tellurium (Te) in Pm-3m, #221, -1% biaxial strain in the (001) plane; DFT (LDA); density of states N(E) averaged over approximately E_F ± 0.2 eV: 0.539 states/eV per atom; Fermi-surface average of v_F: 16.10 10⁵ m/s; ΔE vs. the undeformed cell: 2.541 meV per atom; average in-plane stress (tensile positive): -1.402 GPa
Hf3TaS6Se2, 2D sheet; DFT-PBE; density of states N(E) averaged over approximately E_F ± 0.2 eV: 0.305 states/eV per atom
rock-salt TiC in Fm-3m; PBE+SOC; density of states N(E) averaged over approximately E_F ± 0.2 eV: 0.149 states/eV per atom
Hf2ZrTiN4 in Pmm2, #25, +1% biaxial strain in the (001) plane; DFT-PBE; density of states N(E) averaged over approximately E_F ± 0.2 eV: 0.365 states/eV per atom; ΔE vs. the undeformed cell: 3.455 meV per atom; average in-plane stress (tensile positive): 4.959 GPa
NiAs-type TiSe in P63/mmc; DFT-PBE; density of states N(E) averaged over approximately E_F ± 0.2 eV: 0.647 states/eV per atom; Fermi-surface average of v_F: 2.546 10⁵ m/s
CdSiAsCl in P3m1; vdW-DF-C09 (remark: doubtful); density of states N(E) averaged over approximately E_F ± 0.2 eV: 0.225 states/eV per atom
barium titanium sulfide (BaTiS3) in Pm-3m, #221; SCAN; density of states N(E) averaged over approximately E_F ± 0.2 eV: 0.155 states/eV per atom; energy relative to the Amm2 phase: 8.09 meV per atom
trigonal BaSi2 in P-3m1, at 4 GPa; DFT-PBEsol; density of states N(E) averaged over approximately E_F ± 0.2 eV: 0.379 states/eV per atom; Fermi-surface average of v_F: 5.906 10⁵ m/s
RuNi in P4/mmm, #123, +3% uniaxial strain along [100]; BLYP; density of states N(E) averaged over approximately E_F ± 0.2 eV: 1.316 states/eV per atom; Fermi-surface average of v_F: 3.930 10⁵ m/s
sulfur (S) in Pm-3m, #221; DFT (r2SCAN); density of states N(E) averaged over approximately E_F ± 0.2 eV: 0.436 states/eV per atom
Zr2CSi in Pmmn, #59; DFT-PBE; density of states N(E) averaged over approximately E_F ± 0.2 eV: 0.275 states/eV per atom
VMnAs in P4/nmm, +0.75% biaxial strain in the (100) plane; DFT-PBEsol (remark: doubtful: the cells may differ in a second way, such as a distortion that only some of them made, so their differences needn't come from the stated change); density of states N(E) averaged over approximately E_F ± 0.2 eV: 1.131 states/eV per atom; spin polarisation of the electronic states near the Fermi level: 1.76 %; maximum local spin moment: 2.289 Bohr magnetons; ΔE vs. the undeformed cell: 0.111 meV per atom; average in-plane stress (tensile positive): 0.359 GPa
AgCu4NiSn2 in R3m, #160; DFT-PBEsol; density of states N(E) averaged over approximately E_F ± 0.2 eV: 0.310 states/eV per atom
W in Fm-3m; DFT-PBE; density of states N(E) averaged over approximately E_F ± 0.2 eV: 1.326 states/eV per atom; Fermi-surface average of v_F: 4.580 10⁵ m/s
Ru2GeO in P-6m2, #187; DFT-PBE; density of states N(E) averaged over approximately E_F ± 0.2 eV: 1.045 states/eV per atom
WPBr in P-6m2, #187; rev-vdW-DF2; density of states N(E) averaged over approximately E_F ± 0.2 eV: 0.890 states/eV per atom
SrAg2Ga in R-3m, #166; PBE+D3(BJ); density of states N(E) averaged over approximately E_F ± 0.2 eV: 0.510 states/eV per atom; Fermi-surface average of v_F: 6.796 10⁵ m/s
Cs2PtAuO6 in Fm-3m; PW91; density of states N(E) averaged over approximately E_F ± 0.2 eV: 1.249 states/eV per atom
ZrRuBi in P-62m, #189; DFT-PBEsol; density of states N(E) averaged over approximately E_F ± 0.2 eV: 0.674 states/eV per atom
MgSi3 in P-6m2, #187; RPBE; density of states N(E) averaged over approximately E_F ± 0.2 eV: 0.405 states/eV per atom; elastic stiffness c11: 47.75 GPa; elastic stiffness c12: 48.25 GPa; elastic stiffness c13: 69.84 GPa; elastic stiffness c33: 104.4 GPa; elastic stiffness c44: 20.47 GPa
MnFePtNi in Pmmm, #47, +3% uniaxial strain along [100], other dimensions held; TPSS; density of states N(E) averaged over approximately E_F ± 0.2 eV: 1.034 states/eV per atom; spin polarisation of the electronic states near the Fermi level: -51.44 %; maximum local spin moment: 3.449 Bohr magnetons
La2FeAlO6 in R-3, #148; DFT-PBE; density of states N(E) averaged over approximately E_F ± 0.2 eV: 0.714 states/eV per atom; spin polarisation of the electronic states near the Fermi level: -32.28 %
In2PSb in P3m1, #156; DFT-PBE (remark: doubtful); density of states N(E) averaged over approximately E_F ± 0.2 eV: 0.048 states/eV per atom
Cs2AuTlI6 in P4/mmm, #123; r2SCAN+D4; density of states N(E) averaged over approximately E_F ± 0.2 eV: 0.302 states/eV per atom
TiMoCo2 in Cmmm; SCAN; density of states N(E) averaged over approximately E_F ± 0.2 eV: 0.954 states/eV per atom; Fermi-surface average of v_F: 3.629 10⁵ m/s
zinc-blende FeN in F-43m, +1.6% uniaxial strain along [110]; DFT-PBE; density of states N(E) averaged over approximately E_F ± 0.2 eV: 0.659 states/eV per atom; Fermi-surface average of v_F: 3.615 10⁵ m/s; ΔE vs. the undeformed cell: 1.740 meV per atom; uniaxial stress σ (positive in tension): 3.752 GPa
CdAgCu2 in P4/mmm, #123; DFT-PBEsol; density of states N(E) averaged over approximately E_F ± 0.2 eV: 0.289 states/eV per atom
1T'-tantalum ditelluride, -3% uniaxial strain along [100]; DFT-PBE; density of states N(E) averaged over approximately E_F ± 0.2 eV: 0.352 states/eV per atom
TaOS in Pmn21, #31, on the lattice of TaOSe; DFT-PBE; density of states N(E) averaged over approximately E_F ± 0.2 eV: 0.424 states/eV per atom
Sn6GeSi3 in Cm, #8; revPBE (remark: doubtful); density of states N(E) averaged over approximately E_F ± 0.2 eV: 0.043 states/eV per atom
TiCoCuAl in Pmmm, #47, on the lattice of TiCoPtAl; DFT-PBE; density of states N(E) averaged over approximately E_F ± 0.2 eV: 0.935 states/eV per atom; Fermi-surface average of v_F: 2.864 10⁵ m/s; maximum local spin moment: 0.002 Bohr magnetons
Sn3Si2C in I-4m2; DFT-PBE; density of states N(E) averaged over approximately E_F ± 0.2 eV: 0.067 states/eV per atom; shear modulus (VRH average): 41.64 GPa; Young's modulus (Voigt–Reuss–Hill average): 103.2 GPa; elastic stiffness c11: 124.0 GPa; elastic stiffness c12: 29.30 GPa; elastic stiffness c13: 44.69 GPa